Simulation summary

EuHgPb [P6_3mc] by hybrid DFT (HSE06) → E_form -0.57 eV/atom
CuBSeS [P-4] by M06 → calculated direct band gap 3.463 eV
ScRh5Sb [P4/mmm], in the ScPd5Sb lattice by DFT (r2SCAN) → mean nearest-neighbor separation 2.708 Å, average distance from the Rh site to its first coordination shell 2.795 Å
fcc Al by PET-OMat-S (machine-learned potential) → shear modulus (VRH average) 26.71 GPa, modulus of elasticity (Hill average) 71.72 GPa, Poisson's ratio from the Hill-averaged bulk and shear moduli 0.343, longitudinal sound speed in the polycrystalline material 6.397 km s⁻¹, transverse sound velocity vt of the polycrystalline aggregate 3.129 km s⁻¹, Debye temperature from elastic wave velocities 411.6 K; vs measured: shear modulus = 27.2 GPa (A1 (fcc), polycrystal), Young's modulus = 70.3 GPa (99% purity), Poisson's ratio = 0.345 (isotropic), longitudinal speed of sound = 6300 m/s (typical value), transverse speed of sound = 3.04 km/s (approximate), Debye temperature = 428 K (fcc)